We ran r²SCAN on the (100) surface of TiGeO4 in I-4m2 (3.7 Å film) and found that its surface energy is 0.77 J/m^2.
We ran HISS on Zn3SSe2 in Cc and found that its computed lowest direct bandgap is 3.051 eV.
We ran HSE06+D3(BJ) on a substitutional Al impurity at the Sn site (site 2 of 2) in trigonal Zr2Sn3S10 in P-3m1, No. 164 (1 in 9) (remark: doubtful: it includes the strain energy of another functional's geometry) and found that its substitution energy is -0.07 eV.
When a neutral vacancy on the Pd sublattice (site 4 of 5) in tetragonal Mn3Pd12Sb in P4/mmm, No. 123 (32-atom cell, from the pure elements) is calculated with r²SCAN, the ΔE_f is 1.44 eV.
When TaNbWMo in F-43m is calculated with r²SCAN, the lattice parameter a is 6.450 angstrom.
We ran EV93 on a substitutional Sc impurity at the Pb site in orthorhombic K2PbO3 in Cmc21, No. 36 (1 in 6) (remark: doubtful) and found that its computed widest gap in the density of states around E_F is 1.681 eV.
When tetragonal InGaWO6(100) in P-421m, No. 113 (9.4 Å film) is calculated with r²SCAN, the computed lowest direct bandgap is 2.074 eV.
We ran MS-PBEl on CePdAl3 in I4mm and found that its electronic DOS in a window of about ±0.2 eV centered on the Fermi energy is 1.306 states/eV per atom.